Calculated properties

InAlTe₂ (space group R3m)
functional: r2SCAN
density of states within about 0.2 eV of the Fermi level: 0.182 states/eV per atom
mean Fermi velocity: 5.694 10⁵ m/s